compound  symmetry  theory  cell volume per atom [Å³ per atom]
trigonal intermetallic Cu3Ni2  P-3m1  PBEsol  12.3